DFT results

According to hybrid DFT (HSE06), lithium sodium carbonate [P63/mmc] (remark: doubtful: the cell and its end members may not have kept one structure) has an energy of mixing ΔE_mix (reference states: Na2CO3 and Li2CO3, both in space group P63/mmc) of 71.53 meV/atom. At the DFT-PBEsol level, NaLi3C2O6 [P-3m1] (remark: doubtful: the cell and its end members may not have kept one structure) shows an energy of mixing ΔE_mix (reference states: Na2CO3 and Li2CO3, both in space group P63/mmc) of 35.80 meV/atom. According to hybrid DFT (HSE06), Na3LiC2O6 [P-6m2] (remark: doubtful: the cell and its end members may not have kept one structure) has an energy of mixing ΔE_mix (reference states: Na2CO3 and Li2CO3, both in space group P63/mmc) of 38.02 meV/atom.